DFT results

Task: estimate the transition-state theory with Eckart tunneling on CCSD(T)//ωB97X-D3(BJ) result for the gas-phase proton-transfer reaction MoF5 + HI → MoF4I + HF (remark: the same calculation in ωB97M-V missed its lab check on rates; its basis overbinds saddles with such heavy atoms, so the barrier is probably too low).
Answer: log₁₀[k∞(100 °C)/(cm³ molec⁻¹ s⁻¹)] -15.4, log₁₀[k∞(200 °C)/(cm³ molec⁻¹ s⁻¹)] -15.0, log₁₀[k∞(300 °C)/(cm³ molec⁻¹ s⁻¹)] -14.7 and log₁₀[k∞(400 °C)/(cm³ molec⁻¹ s⁻¹)] -14.5

Task: estimate the transition-state theory with Eckart tunneling on PW6B95-D3(BJ)//ωB97X-D3(BJ) result for the gas-phase abstraction Ru(EtCp)(dmpd) + H → Ru(CH3C(CH2)CHC(CH2)CH2)(EtCp) + H2 (dmpd: 2,4-dimethylpentadienyl) (remark: not checked against measurements).
Answer: log₁₀[k∞(100 °C)/(cm³ molec⁻¹ s⁻¹)] -12.9, log₁₀[k∞(200 °C)/(cm³ molec⁻¹ s⁻¹)] -12.5, log₁₀[k∞(300 °C)/(cm³ molec⁻¹ s⁻¹)] -12.2 and log₁₀[k∞(400 °C)/(cm³ molec⁻¹ s⁻¹)] -11.9

Q: What does transition-state theory with Eckart tunneling on PBE0-D3(BJ)//ωB97X-D3(BJ) give for the gas-phase reaction MoOCl4 + SiH(OSiH3)3 → MoH(OSi(OSiH3)3)Cl4 (second reactant: a molecular model of a hydride; surface modeled: silica) (remark: not checked against measurements)?
A: The log₁₀[k∞(100 °C)/(cm³ molec⁻¹ s⁻¹)] is -28.3, the log₁₀[k∞(200 °C)/(cm³ molec⁻¹ s⁻¹)] is -25.7, the log₁₀[k∞(300 °C)/(cm³ molec⁻¹ s⁻¹)] is -24.0 and the log₁₀[k∞(400 °C)/(cm³ molec⁻¹ s⁻¹)] is -22.8.

Q: What does transition-state theory with Eckart tunneling on CCSD(T)//ωB97X-D3(BJ) (ωB97X-V for some structures) give for the vapor-phase conversion of RuCl4 to Ru(N(CH3)2)Cl3 by ligand exchange with SiH3N(CH3)2 (byproduct SiH3Cl) (remark: not checked against measurements; a ground state's spin is unsure; overstated, as the saddle lies below the reactants; its basis overbinds saddles with such heavy atoms, so the barrier is probably too low)?
A: The log₁₀[k∞(100 °C)/(cm³ molec⁻¹ s⁻¹)] is -10.4, the log₁₀[k∞(200 °C)/(cm³ molec⁻¹ s⁻¹)] is -11.5, the log₁₀[k∞(300 °C)/(cm³ molec⁻¹ s⁻¹)] is -12.2 and the log₁₀[k∞(400 °C)/(cm³ molec⁻¹ s⁻¹)] is -12.6.

Q: What does transition-state theory with Eckart tunneling on CCSD(T)//ωB97X-D3(BJ) give for the gas-phase proton-transfer reaction SiH(CH3)3 + HI → SiHI(CH3)2 + CH4 (remark: the same calculation in ωB97M-V missed its lab check on rates; its basis overbinds saddles with such heavy atoms, so the barrier is probably too low)?
A: The log₁₀[k∞(100 °C)/(cm³ molec⁻¹ s⁻¹)] is -33.7, the log₁₀[k∞(200 °C)/(cm³ molec⁻¹ s⁻¹)] is -29.4, the log₁₀[k∞(300 °C)/(cm³ molec⁻¹ s⁻¹)] is -26.5 and the log₁₀[k∞(400 °C)/(cm³ molec⁻¹ s⁻¹)] is -24.5.

Task: estimate the transition-state theory with Eckart tunneling on r2SCAN-D4//ωB97X-D3(BJ) result for the gas-phase oxidative addition MoCp2 + CH4 → MoH(CH3)Cp2 (remark: the same calculation in ωB97M-V missed its lab check on rates; needs a change of spin, so may be far slower; may be far slower at low pressure).
Answer: log10 k_HPL (singlet pathway, T = 100 °C, k in cm³/molecule/s) -21.7, log10 k_HPL (singlet pathway, T = 200 °C, k in cm³/molecule/s) -20.1, log10 k_HPL (singlet pathway, T = 300 °C, k in cm³/molecule/s) -19.0 and log10 k_HPL (singlet pathway, T = 400 °C, k in cm³/molecule/s) -18.2

Task: estimate the transition-state theory with Eckart tunneling on PW6B95-D3(BJ)//ωB97X-D3(BJ) result for the gas-phase proton-transfer reaction Ir(CH2CHCH2)(CO)3 + HI → IrI(CO)3 + CH3CHCH2 (remark: the same calculation in ωB97M-V missed its lab check on rates; part of the path wasn't followed, so the barrier may be higher).
Answer: log₁₀[k∞(100 °C)/(cm³ molec⁻¹ s⁻¹)] -17.0, log₁₀[k∞(200 °C)/(cm³ molec⁻¹ s⁻¹)] -16.3, log₁₀[k∞(300 °C)/(cm³ molec⁻¹ s⁻¹)] -15.8 and log₁₀[k∞(400 °C)/(cm³ molec⁻¹ s⁻¹)] -15.4

Task: estimate the transition-state theory with Eckart tunneling on PW6B95-D3(BJ)//ωB97X-D3(BJ) result for the gas-phase abstraction Ru(EtCp)(dmpd) + H → Ru(cyclo[C(CHCH3)CHCHCHCH])(dmpd) + H2 (dmpd: 2,4-dimethylpentadienyl) (remark: not checked against measurements).
Answer: log₁₀[k∞(100 °C)/(cm³ molec⁻¹ s⁻¹)] -12.8, log₁₀[k∞(200 °C)/(cm³ molec⁻¹ s⁻¹)] -12.4, log₁₀[k∞(300 °C)/(cm³ molec⁻¹ s⁻¹)] -12.1 and log₁₀[k∞(400 °C)/(cm³ molec⁻¹ s⁻¹)] -11.9

Task: estimate the transition-state theory with Eckart tunneling on PBE0-D3(BJ)//ωB97X-D3(BJ) result for the gas-phase reaction Si(OCH3)3(CH2CH2CH3) + HOSiH2OSiH2OH → Si(OCH3)2(CH2CH2CH3)(OSiH2OSiH2OH) + CH3OH (path: proton relay through the neighboring OH; second reactant: a molecular model of a pair of neighbouring silanols; surface modeled: silica) (remark: not checked against measurements; the direct proton transfer may be lower).
Answer: log₁₀[k∞(100 °C)/(cm³ molec⁻¹ s⁻¹)] -28.1, log₁₀[k∞(200 °C)/(cm³ molec⁻¹ s⁻¹)] -26.2, log₁₀[k∞(300 °C)/(cm³ molec⁻¹ s⁻¹)] -24.9 and log₁₀[k∞(400 °C)/(cm³ molec⁻¹ s⁻¹)] -23.9

Q: What does transition-state theory with Eckart tunneling on ωB97M-V//ωB97X-D3(BJ) give for the gas-phase proton-transfer reaction NbBr5 + N2H4 → Nb(NH2NH)Br4 + HBr (remark: this method missed its lab check on rates; overstated, as the saddle lies below the reactants)?
A: The log₁₀[k∞(100 °C)/(cm³ molec⁻¹ s⁻¹)] is -10.9, the log₁₀[k∞(200 °C)/(cm³ molec⁻¹ s⁻¹)] is -11.9, the log₁₀[k∞(300 °C)/(cm³ molec⁻¹ s⁻¹)] is -12.5 and the log₁₀[k∞(400 °C)/(cm³ molec⁻¹ s⁻¹)] is -12.9.

Task: estimate the transition-state theory with Eckart tunneling on PBE0-D3(BJ)//ωB97X-D3(BJ) result for the gas-phase reaction Mo(cyclo[CH2CHCHCHCHCHCH])(CO)2 + B(OH)(OSiH3)2 → MoH(cyclo[CH2CHCHCHCHCHCH])(OB(OSiH3)2)(CO)2 (second reactant: a molecular model of boron's hydroxyl; surface modeled: silica) (remark: not checked against measurements).
Answer: log₁₀[k∞(100 °C)/(cm³ molec⁻¹ s⁻¹)] -16.5, log₁₀[k∞(200 °C)/(cm³ molec⁻¹ s⁻¹)] -16.4, log₁₀[k∞(300 °C)/(cm³ molec⁻¹ s⁻¹)] -16.4 and log₁₀[k∞(400 °C)/(cm³ molec⁻¹ s⁻¹)] -16.3

Task: estimate the transition-state theory with Eckart tunneling on ωB97M-V//ωB97X-D3(BJ) result for the gas-phase reaction C6H5NH2 + SiH(NH2)3 → H2 + Si(NH2)3(NHC6H5) (second reactant: a molecular model of a hydride on nitride; surface modeled: silicon nitride) (remark: not checked against measurements).
Answer: log₁₀[k∞(100 °C)/(cm³ molec⁻¹ s⁻¹)] -34.9, log₁₀[k∞(200 °C)/(cm³ molec⁻¹ s⁻¹)] -31.1, log₁₀[k∞(300 °C)/(cm³ molec⁻¹ s⁻¹)] -28.5 and log₁₀[k∞(400 °C)/(cm³ molec⁻¹ s⁻¹)] -26.7

Q: What does transition-state theory with Eckart tunneling on r2SCAN-D4//ωB97X-D3(BJ) give for the insertion reaction VOCl3 + SiH2 → VO(SiH2Cl)Cl2 in the gas phase (remark: the same calculation in ωB97M-V missed its lab check on rates; overstated, as the saddle lies below the reactants; may be far slower at low pressure)?
A: The log₁₀[k∞(100 °C)/(cm³ molec⁻¹ s⁻¹)] is -9.4, the log₁₀[k∞(200 °C)/(cm³ molec⁻¹ s⁻¹)] is -9.4, the log₁₀[k∞(300 °C)/(cm³ molec⁻¹ s⁻¹)] is -9.7 and the log₁₀[k∞(400 °C)/(cm³ molec⁻¹ s⁻¹)] is -10.1.

Q: What does transition-state theory with Eckart tunneling on r2SCAN-D4//ωB97X-D3(BJ) give for the gas-phase reaction HfCpCl3 + cyclo[OSiH2OSiH2] → Hf(OSiH2OSiH2(cyclo[CHCHCHCHCH]))Cl3 (second reactant: a molecular model of a siloxane ring of two Si; surface modeled: silica) (remark: not checked against measurements)?
A: The log₁₀[k∞(100 °C)/(cm³ molec⁻¹ s⁻¹)] is -23.8, the log₁₀[k∞(200 °C)/(cm³ molec⁻¹ s⁻¹)] is -22.0, the log₁₀[k∞(300 °C)/(cm³ molec⁻¹ s⁻¹)] is -20.8 and the log₁₀[k∞(400 °C)/(cm³ molec⁻¹ s⁻¹)] is -20.0.

Q: What does transition-state theory with Eckart tunneling on ωB97M-V//ωB97X-D3(BJ) give for the gas-phase abstraction Ni(tmeda)Cl2 + CH3 → Ni(CH3N(CH3)CH2CHN(CH3)CH3)Cl2 + CH4 (tmeda: tetramethylethylenediamine) (remark: not checked against measurements; spin-contaminated)?
A: The log₁₀[k∞(100 °C)/(cm³ molec⁻¹ s⁻¹)] is -18.7, the log₁₀[k∞(200 °C)/(cm³ molec⁻¹ s⁻¹)] is -17.8, the log₁₀[k∞(300 °C)/(cm³ molec⁻¹ s⁻¹)] is -17.1 and the log₁₀[k∞(400 °C)/(cm³ molec⁻¹ s⁻¹)] is -16.5.

Q: What does transition-state theory with Eckart tunneling on ωB97M-V//ωB97X-D3(BJ) give for the gas-phase ligand-exchange reaction Rh(CH2CHCH2)3 + Al(CH3)3 → Rh(CH2CHCH2)2(CH3) + Al(CH2CHCH2)(CH3)2 (remark: not checked against measurements; part of the path wasn't followed, so the barrier may be higher; a lower saddle may exist)?
A: The log₁₀[k∞(100 °C)/(cm³ molec⁻¹ s⁻¹)] is -24.9, the log₁₀[k∞(200 °C)/(cm³ molec⁻¹ s⁻¹)] is -23.1, the log₁₀[k∞(300 °C)/(cm³ molec⁻¹ s⁻¹)] is -21.9 and the log₁₀[k∞(400 °C)/(cm³ molec⁻¹ s⁻¹)] is -21.0.